Simulation summary

## melt-quenched amorphous InGaZnO4 (quench rate 3 K/ps), O atom (neighbours Ga at 1.88 Å (which has 4 O), Ga at 1.89 Å (3 O), Ga at 1.92 Å (4 O); 3.01 Å from the defect) at an O vacancy (charge 0; the missing O was bonded to 1 In and 2 Ga; nearest metals Ga at 1.7 Å, In at 1.9 Å, Ga at 2.4 Å, In at 3.3 Å and Ga at 3.4 Å)
HSE06 on r2SCAN geometries results
remark: such values missed their lab check; a learned potential made the glass
C_Q(¹⁷O): 5.41 MHz
EFG tensor asymmetry: 0.58